Calculated properties

With GGA-PBEsol, we obtain for CoAu2Cu (space group C2/m) a magnetic moment per atom of 0.42 μ_B/atom. Calculations on TiTaMo6 (space group P4/mmm) (+3% strain applied along the [100] axis) with EAM (force field) yield an elastic strain energy of 12.26 meV per atom and a uniaxial stress (tension positive) of 8.241 GPa. With PET-OMat-S (machine-learned potential), we obtain for α-NaS an energy relative to the P63/mmc phase of 8.99 meV per atom. With EAM (force field), we obtain for Co2NiCu2 (space group Imm2) (remark: without LO-TO splitting) a highest Γ-point phonon frequency of 289 cm^-1.